DFT results

## Cr23C6 (Fm-3m)
DFT-LDA results
density of states within about 0.4 eV of the Fermi level: 0.820 states/eV per atom

## tetragonal Tl5Te2Br (I4/mcm), neutral tellurium on the bromine site, 32 atoms per supercell
HSE results
calculated widest gap near the Fermi level: 0.598 eV
calculated gap between filled and empty levels: 0.000 eV

## tetragonal NbCoSi (P4/nmm), indium atom occupying a silicon lattice site, 1 out of 8
GGA-PBEsol results
substitution energy: 3.34 eV

## (110) tetragonal HfZr3Au2 surface (P4mm), slab thickness = 4.6 Å
r2SCAN+rVV10+SOC results
work function: 4.10 eV